ordered W$_{0.5}$Mo$_{0.5}$Se$_2$ in P$\bar{6}$m2, No. 187, neutral Va$_{\mathrm{W}}$, 24-atom supercell, referenced to the pure elements by DFT (PBE) (remark: doubtful: it includes the strain energy of another functional's geometry) -> energy of formation 4.48 eV
h-WO$_3$ in P6/mmm, No. 191 by SevenNet-l3i5 (machine-learned potential) -> polycrystalline shear modulus in the Voigt-Reuss-Hill approximation 101.3 GPa, VRH-averaged elastic modulus E 251.8 GPa, elastic constant C$_{11}$ 338.2 GPa, elastic constant C$_{12}$ 87.53 GPa, elastic constant C$_{13}$ 23.09 GPa, elastic constant C$_{33}$ 537.6 GPa
ZrTiS4 in P-3m1, neutral Ti vacancy, 24-atom cell, from the pure elements by PBE+D3(BJ) -> energy of formation 7.57 eV
CdCrTe$_2$ in R3m, No. 160, (010) face, thickness t = 4.5 Å by MACE-MPA-0 (machine-learned potential) -> surface energy γ 0.20 J/m²